We ran r2SCAN+D3(BJ) on InGaS2 (R3m, rhombohedral) and found that its volume per atom is 23.8 Å3/atom.
When a substitutional C impurity at the N site (CN) in γ-trigermanium tetranitride (Fd-3m, cubic) (sublattice concentration 1/16) is calculated with HSE, the theoretical largest spacing between adjacent energy levels near the Fermi level is 1.624 eV, the theoretical energy of the lowest unoccupied state relative to the highest occupied state is 0.000 eV, the total magnetic moment per cell is 1 μB and the maximum site-projected spin moment is 0.304 μB.
When In3Al2As5 (Cm, monoclinic) is calculated with r²SCAN, the lattice parameter a is 7.252 Å, the b-axis lattice constant is 21.01 Å and the c-axis lattice parameter is 4.186 Å.
When SnGe2SiO8 (P2/m, monoclinic) is calculated with MACE-MPA-0 (machine-learned potential), the volume per atom is 10.0 Å3/atom.